Computed values

Calculations on W₁ on 1.5% biaxially strained (tensile) monolayer WS2 with r2SCAN+rVV10 yield a d_min(adatom–S) at the saddle point of the lowest-energy hopping path of 2.52 Å, a height h at the TS of the most favorable hop, above the top atom of the clean surface of 1.94 Å, an atoms-in-molecules (AIM) charge at the saddle point of the minimum-barrier hop of 0.47 e and an adatom spin moment magnitude (Hirshfeld) at the lowest-barrier hopping saddle point of 4.73 Bohr magnetons. With r2SCAN+rVV10, we obtain for a single Cr adatom on monolayer 1T-SnS2 (remark: may depend on the cell and k-mesh) a d_min(adatom–S) at the saddle point of the lowest-energy hopping path of 2.34 Å, a height h at the TS of the most favorable hop, above the top atom of the clean surface of 0.99 Å, an atoms-in-molecules (AIM) charge at the saddle point of the minimum-barrier hop of 0.96 e and an adatom spin moment magnitude (Hirshfeld) at the lowest-barrier hopping saddle point of 4.18 Bohr magnetons.